According to PBEsol, the (11-20) surface of VNbC2 (P-6m2) (4.4 Å film) has a mean NN distance of 1.991 angstrom, an extent of the slab's atomic coordinates along the surface normal of 2.873 angstrom and a shortest interatomic distance of 1.918 angstrom.
According to PBE, the (001) surface plane of NaCl-type SnSb (9.3 Å thick) has a mean NN distance of 3.027 angstrom, an extent of the slab's atomic coordinates along the surface normal of 6.135 angstrom and a shortest interatomic distance of 2.987 angstrom.
At the PBEsol level, the (010) surface of Pb2ZrTiO6 (Amm2) (4.0 Å film) shows a mean NN distance of 1.983 angstrom, an extent of the slab's atomic coordinates along the surface normal of 3.633 angstrom and a shortest interatomic distance of 1.779 angstrom.
At the PBE level, a (100)-oriented slab of CoAl (roughly 8 angstroms thick, using the ordered phase's crystallographic axes, outermost aluminum atoms replaced by gallium) shows a mean NN distance of 2.446 angstrom, a vertical distance between the top and bottom atoms of 7.091 angstrom and a nearest-neighbour distance from a substitution site to the rest of the slab of 2.467 angstrom.
According to PBEsol, the (010) surface plane of MgSb2 (P21/m) (10.1 Å thick) has a mean NN distance of 2.885 angstrom, an extent of the slab's atomic coordinates along the surface normal of 8.736 angstrom and a shortest interatomic distance of 2.852 angstrom.
At the PBE level, the (10-10) surface plane of K3P (P63/mmc) (9.9 Å thick) shows a mean NN distance of 3.129 angstrom, an extent of the slab's atomic coordinates along the surface normal of 10.69 angstrom and a shortest interatomic distance of 2.959 angstrom.
According to PBE, the (010) surface plane of TiNbGe4 (Amm2) (7.4 Å thick) has a mean NN distance of 2.600 angstrom, an extent of the slab's atomic coordinates along the surface normal of 6.218 angstrom and a shortest interatomic distance of 2.531 angstrom.
At the PBEsol level, the (001) surface of Ru2Al3 (I4/mmm) (14.3 Å film) shows a mean NN distance of 2.518 angstrom, an extent of the slab's atomic coordinates along the surface normal of 12.50 angstrom and a shortest interatomic distance of 2.467 angstrom.